{"compound": "Ir6LiAl5", "space_group": "Cmmm, orthorhombic", "system": "+1.5% uniaxial strain along [001]", "method": "r²SCAN", "mean density of states in a window of roughly ±0.4 eV centred on EF [states/eV per atom]": 0.184, "uniaxial stress σ (positive in tension) [GPa]": 4.939}